Computed values

We ran r2SCAN on an N vacancy with added 2 H near the interface of Al2O3 on GaN(0001) (4.1 Å into the GaN from interface 1, the Ga face, (0001), of GaN against Al2O3) (remark: one site in one model; not checked against measurements) and found that its E_b relative to 2 isolated H atoms (E_b > 0 if bound), E_F at midgap of GaN is 4.58 eV and its dissociation energy into 2 free H atoms, Fermi level at the CBM of GaN is 4.51 eV.

When an O-vacancy–2H complex near the interface of a SiO₂ overlayer on GaN(1-100) (0.7 Å into the a-SiO₂ from interface 1) is calculated with HISS (remark: one site in one model; includes a wider rearrangement of the stack; not checked against measurements), the binding energy of 2 H relative to free atoms (positive = bound), in charge state +2 before and after is 7.66 eV and the E_b relative to 2 isolated H atoms (E_b > 0 if bound), E_F at midgap of GaN is 5.73 eV.